Simulation summary

half-Heusler HfPtGe was studied in PET-OMat-S (machine-learned potential), where its lowest ω_opt(Γ) (< 0 if imaginary) equals 161.1 1/cm.